compound; system; method; result
gaseous Ta(SiH2CH3)(CH3)2Cl2; -; ωB97X-D3(BJ); dipole moment 1.54 D
gaseous GeMe3(NHMe); -; PBE0-D3(BJ); "dipole moment 0.79 D; HOMO energy -6.24 eV; calculated HOMO-LUMO gap 5.96 eV; zero-point energy 430.2 kJ/mol; standard entropy at 298 K 430 J/(mol K); harmonic wavenumber of the strongest infrared band 836 cm-1"
gaseous SiI3; -; PBE0-D3(BJ); "dipole moment 0.14 D; HOMO energy -6.54 eV; calculated HOMO-LUMO gap 2.72 eV; zero-point energy 7.8 kJ/mol; standard entropy at 298 K 375 J/(mol K); harmonic wavenumber of the strongest infrared band 397 cm-1"
isolated neutral Li–Lu diatomic system; lowest electronic state found, positive if the Lu end is positive; scalar-relativistic r2SCAN; "dipole moment (0.9 Å apart) 2.36 D; dipole moment (1 Å apart) 2.20 D; dipole moment (1.1 Å apart) 1.91 D; dipole moment (1.2 Å apart) 1.54 D; dipole moment (1.3 Å apart) 1.11 D; dipole moment (1.4 Å apart) 0.68 D"
gaseous B(O)Me; name: methyloxoboron; ωB97M-V without VV10//ωB97X-D3(BJ); dipole moment 3.75 D
gaseous GaCl2(NiPr2); -; PBE0-D3(BJ); "dipole moment 3.28 D; HOMO energy -6.78 eV; calculated HOMO-LUMO gap 5.74 eV; zero-point energy 519.6 kJ/mol; standard entropy at 298 K 493 J/(mol K); harmonic wavenumber of the strongest infrared band 3129 cm-1"
gaseous SbMe2(OEt); -; PBE0-D3(BJ); "dipole moment 0.98 D; HOMO energy -6.61 eV; calculated HOMO-LUMO gap 6.09 eV; zero-point energy 373.3 kJ/mol; standard entropy at 298 K 419 J/(mol K); harmonic wavenumber of the strongest infrared band 1139 cm-1"
gaseous i-C4H10; name: isobutane; ωB97M-V without VV10//ωB97X-D3(BJ); "dipole moment 0.14 D; mean static electronic polarizability 8.01 Å³"